We ran r2SCAN on the (1-30) surface plane of scandium titanium oxide Sc2TiO5 (space group #1) (remark: a learned potential puts a cut that couldn't be used 0.10 J/m² lower) and found that its electron affinity Eea calculated with a semilocal XC functional is 2.72 eV and its ionisation energy I at the semilocal level is 6.48 eV.